Calculated properties

r2SCAN ΔSCF predicts that Ta(Hf)–Sc(Hf) in monoclinic HfO2 (charge 0, atom: Sc with 7 O at 2.05 to 2.30 Å, part of the defect) (remark: such values missed their lab check, which had only other elements) has a Sc 2p binding energy minus that of scandium substituting for hafnium in charge state -1 of 0.31 eV, an initial-state Sc 2p binding-energy shift with respect to the Sc_Hf defect with charge -1 of 0.33 eV and a final-state component of the Sc 2p CLS (vs. Sc_Hf with q = -1) of -0.02 eV.
HSE06 ΔSCF on r2SCAN geometries gives Sc(Ga)–F(N) in GaN (charge +2, atom: Sc with 3 N at 2.02 to 2.05 Å and 1 F at 2.09 Å, part of the defect) (remark: such values missed their lab check, which had only other elements) a Sc 2p binding energy minus that of scandium substituting for gallium in charge state 0 of 1.52 eV.